Compound, Case, Theory, Remark, log10 D_defect (cm²/s) at 300 °C, "log10 of the surface mass-transport diffusivity δD (cm³/s) at 100 °C, stoichiometric crystal", "log10 of the surface mass-transport diffusivity δD (cm³/s) at 300 °C, stoichiometric crystal", "log10 of the surface mass-transport diffusivity δD (cm³/s) at 400 °C, stoichiometric crystal"
Lu adatom on the Al/Lu-terminated L1_2-Al₃Lu(100) surface, "ideal bulk truncation, energetically most favorable termination", RPBE + transition-state theory with r²SCAN vibrations, the same calculation in r2SCAN missed its lab check on pure metals' adatoms; the barrier is too low for transition-state theory, -4.6, -44.8, -32.5, -29.0